DFT results

Formula; Space group; Method; Remark; net magnetic moment μ [Bohr magnetons per atom]
Mn4Fe3S7; Pmmn; DFT-PBEsol; the magnetic order is undecided; 0.0
Ge3Se4; P2_1/m, #11; r2SCAN+rVV10; -; 0.0
Rh2Al2Bi intermetallic; C2/m, #12; r2SCAN+rVV10; -; 0.0
breathing pyrochlore Cr4CuInS8; -; DFT-r2SCAN; -; 0.0